Zn at the Ni position (site 2 of 5) in NbMoNi14 (space group P4/mmm) (1/28 substitution) was studied in DFT-PBEsol, where its electronic density of states near the Fermi level (within about 0.4 eV) equals 1.243 states/eV per atom, its spin polarization ratio near the Fermi energy equals -13.55 %, its cell spin magnetic moment equals 2.554 μB and its largest atomic spin magnetic moment equals 0.488 μB.

Pd2ZnIn (space group P4/mmm) was studied in r2SCAN+D3(BJ), where its electronic density of states near the Fermi level (within about 0.4 eV) equals 0.364 states/eV per atom.

Zn at the Mn position in L21 MnFe2Si (1/8 substitution) was studied in DFT-PBEsol, where its electronic density of states near the Fermi level (within about 0.4 eV) equals 0.743 states/eV per atom, its spin polarization ratio near the Fermi energy equals 73.92 %, its cell spin magnetic moment equals 19 μB and its largest atomic spin magnetic moment equals 2.503 μB.

Within DFT-HSE06, Ga substituting for Si (site 1 of 2) in NbTi2Si2C5 (space group P3m1) (1 in 8) is found to have an electronic density of states near the Fermi level (within about 0.4 eV) of 0.226 states/eV per atom.

Within DFT-r2SCAN, As at the N position in MgNi2AuN (space group P4/mmm) (16.7% As-doped) is found to have an electronic density of states near the Fermi level (within about 0.4 eV) of 0.544 states/eV per atom.

La2Ir3RhGe4 (space group P-4m2) was studied in r2SCAN-L, where its electronic density of states near the Fermi level (within about 0.4 eV) equals 0.548 states/eV per atom.

Ni at the Fe position in TaVFe4 (space group F-43m) (1/16 substitution) was studied in DFT-r2SCAN, where its electronic density of states near the Fermi level (within about 0.4 eV) equals 0.761 states/eV per atom, its spin polarization ratio near the Fermi energy equals 21.44 % and its largest atomic spin magnetic moment equals 2.487 μB.

A neutral Bi-on-Ga antisite (5-fold site) in Sr2Pt4Ga3Bi (space group C222) (supercell size: 30 atoms) was studied in DFT-HSE06, where its electronic density of states near the Fermi level (within about 0.4 eV) equals 0.344 states/eV per atom.